SevenNet-0 (machine-learned potential) gives NiAgIn4 (P4/mmm) a shear modulus (Hill average) of 13.90 GPa, a Young's modulus (Hill average) of 38.70 GPa, an elastic constant C11 of 78.51 GPa, an elastic constant C12 of 50.62 GPa, an elastic constant C13 of 50.20 GPa and an elastic constant C33 of 77.70 GPa. PET-OMat-S (machine-learned potential) gives SrCdIn (C2/m) a shear modulus (Hill average) of 17.92 GPa, a Young's modulus (Hill average) of 45.54 GPa, a Poisson's ratio (Hill average) of 0.271, a longitudinal speed of sound in a polycrystal of 3.142 km/s, a transverse speed of sound in a polycrystal of 1.762 km/s and an elastic Debye temperature of 187.5 K. MACE-MPA-0 (machine-learned potential) gives TaRu2Al3 (P4mm) a shear modulus (Hill average) of 98.45 GPa, a Young's modulus (Hill average) of 252.3 GPa, an elastic constant C11 of 323.5 GPa, an elastic constant C12 of 153.9 GPa, an elastic constant C13 of 134.0 GPa and an elastic constant C33 of 257.0 GPa. PET-OMat-S (machine-learned potential) predicts that Mg3Y3RhSi2 (P-62m) has a shear modulus (Hill average) of 48.48 GPa, a Young's modulus (Hill average) of 119.4 GPa, an elastic constant C11 of 131.4 GPa, an elastic constant C12 of 38.26 GPa, an elastic constant C13 of 51.77 GPa and an elastic constant C33 of 121.7 GPa. PBEsol gives MgB2SiO6 (R-3) a shear modulus (Hill average) of 110.2 GPa, a Young's modulus (Hill average) of 271.6 GPa, an elastic constant C11 of 445.4 GPa, an elastic constant C12 of 110.2 GPa and an elastic constant C13 of 64.09 GPa. r2SCAN predicts that IrAsTe (Pmn21) has a shear modulus (Hill average) of 88.21 GPa, a Young's modulus (Hill average) of 219.9 GPa, a Poisson's ratio (Hill average) of 0.247, a longitudinal speed of sound in a polycrystal of 4.982 km/s and a transverse speed of sound in a polycrystal of 2.889 km/s. SG4 predicts that In4Al2AsPSb4 (C2) has a shear modulus (Hill average) of 23.47 GPa, a Young's modulus (Hill average) of 61.23 GPa, a highest zone-centre vibration of the computed cell of 343.1 cm⁻¹, a Poisson's ratio (Hill average) of 0.304, a Vickers hardness (empirical estimate) of 3.545 GPa and a longitudinal speed of sound in a polycrystal of 4.023 km/s. PET-OMat-S (machine-learned potential) gives Ti6Nb2MoNi3 (Cmmm) a shear modulus (Hill average) of 23.21 GPa, a Young's modulus (Hill average) of 66.04 GPa, a highest zone-centre vibration of the computed cell of 256.9 cm⁻¹, an energy of mixing from Ti2NbNi and Ti2MoNi in the P4/mmm structure of 10.82 meV/atom, a Poisson's ratio (Hill average) of 0.423 and a longitudinal speed of sound in a polycrystal of 5.069 km/s.